Calculated properties

According to r²SCAN with HSE06 band edges, a gold dopant on a magnesium site in MgZn3Se4 (magnesium zinc selenide) (P-43m) (atomically ordered alloy, each species in equilibrium with its pure elemental phase) (remark: not checked against measurements) has a formation energy with the Fermi level at midgap of 3.64 eV and a most stable charge state with the Fermi level at midgap of -1 e.
According to r²SCAN+rVV10 with HSE06 band edges, interstitial Au in rhombohedral Sb2Te3 (R-3m) (with the pure elements as reservoirs) (remark: an unsure finite-size correction; a lower state may be missing; not checked against measurements) has a formation energy with the Fermi level at midgap of 1.04 eV and a most stable charge state with the Fermi level at midgap of 1 e.
At the r²SCAN+rVV10 with HSE06 band edges level, Ge on As's site in Al2SbAs (P-4m2) (an ordered alloy, with the pure elements as reservoirs) (remark: not checked against measurements) shows a formation energy with the Fermi level at midgap of 1.53 eV and a most stable charge state with the Fermi level at midgap of -1 e.
At the r²SCAN+rVV10 with HSE06 band edges level, a copper interstitial in Bi3SbTe6 (R-3m) (atomically ordered alloy, each species in equilibrium with its pure elemental phase) (remark: a lower state may be missing; not checked against measurements) shows a formation energy with the Fermi level at midgap of 0.52 eV and a most stable charge state with the Fermi level at midgap of 1 e.
According to r²SCAN with HSE06 band edges, Bi on Al's site in YAl3N4 (Cm) (an ordered alloy, on the 2a site with 4 N neighbours at a mean 1.96 Å, in the growth that favours it most, with chemical potentials relative to the elements of 0 eV for Bi and -2.23 eV for Al) (remark: the host itself is unstable; the chemical potentials are unsure; not checked against measurements) has a formation energy with the Fermi level at midgap of 2.81 eV.
According to DFT-HSE06, a lanthanum dopant on a niobium site in zeta-Nb2O5 (μi = μi(pure element) for every species) (remark: a hybrid suits this metal reservoir poorly; not checked against measurements) has a formation energy with the Fermi level at midgap of 1.87 eV, a most stable charge state with the Fermi level at midgap of -2 e, a formation energy in the +2 charge state with the Fermi level at the valence band maximum of -0.30 eV, a formation energy in the +1 charge state with the Fermi level at the valence band maximum of 1.09 eV, a formation energy in the 0 charge state with the Fermi level at the valence band maximum of 2.54 eV and a formation energy in the -2 charge state with the Fermi level at the valence band maximum of 5.95 eV.
According to rev-vdW-DF2 with HSE06 band edges, interstitial Ag in HfZrO4 (P21) (an ordered alloy, with the pure elements as reservoirs) (remark: a lower state may be missing; not checked against measurements) has a formation energy with the Fermi level at midgap of 5.67 eV and a most stable charge state with the Fermi level at midgap of 1 e.
At the r²SCAN+rVV10 with HSE06 band edges level, a silver interstitial in GaAlSb2 (gallium aluminum antimonide) (P-4m2) (atomically ordered alloy, each species in equilibrium with its pure elemental phase) (remark: a lower state may be missing; not checked against measurements) shows a formation energy with the Fermi level at midgap of 1.31 eV and a most stable charge state with the Fermi level at midgap of 1 e.